Calculations on MoSiC2 in P3m1, #156 (P3m1 order with 38% unlike pairs) with r²SCAN (remark: doubtful: it includes the strain energy of another functional's geometry) yield a total energy minus that of the P3m1 configuration in which 25% of pairs are unlike of 64.99 meV per atom. With r²SCAN, we obtain for ScInN2 in P3m1, #156 (P3m1 order with 12% unlike pairs) a total energy minus that of the P3m1 configuration in which 25% of pairs are unlike of -12.53 meV per atom. With Stillinger-Weber (force field), we obtain for Cd2SSe in P3m1, #156 (P3m1 order with 50% unlike pairs) a total energy minus that of the P3m1 configuration in which 25% of pairs are unlike of 0.003 meV per atom. Calculations on GaAlN2 in P3m1 (P3m1 order with 12% unlike pairs) with r²SCAN (remark: doubtful: it includes the strain energy of another functional's geometry) yield a total energy minus that of the P3m1 configuration in which 25% of pairs are unlike of -0.116 meV per atom.